Simulation summary

crystal  space group  case  functional  remark  result
VSe2  P42/mnm  -  r2SCAN  doubtful: it relaxed to a cell whose proportions differ from the given one's by over 8%  net moment 0.4 μB/atom
VPdPt  Fddd  -  r2SCAN+SOC  -  density of states within about 0.4 eV of the Fermi level 0.741 states/eV per atom
PbSn2ZnS4  Pmm2  -  MS0  doubtful: it includes the strain energy of another functional's geometry  energy of formation -0.4 eV/atom
MgPd4O8  R-3m  -  HSE06  -  energy of formation -0.5 eV/atom
La4Au3Cu  Pmm2  -  r2SCAN  -  energy of formation -0.7 eV/atom
ZnMoN2  P-6m2  -  PBEsol  -  energy of formation -0.1 eV/atom
LaZn3Al  I4mm  -0.8% uniaxial strain along [110]  r2SCAN  -  mean transverse strain 0.225 %
RhPdP  P4/nmm  -  SevenNet-l3i5 (machine-learned potential)  without LO-TO splitting  top optical phonon 462 cm-1
HgPb4S3Se2  I4/mmm  -  AM05  doubtful: it includes the strain energy of another functional's geometry  energy of formation -0.4 eV/atom
InAl3SbAs3  P3m1  -  PET-MAD-S 1.6 (machine-learned potential)  -  bulk modulus 61 GPa
Zr8Zn4InGa3  Immm  (010) plane strained biaxially by -4.5%  PBEsol  -  density of states within about 0.4 eV of the Fermi level 0.705 states/eV per atom; energy relative to the unstrained cell 33.08 meV/atom; mean in-plane stress, positive in tension -6.269 GPa
C24H16  P21  at 4 GPa  rVV10  -  lowest optical phonon at the zone centre (negative if imaginary) 38.19 cm⁻¹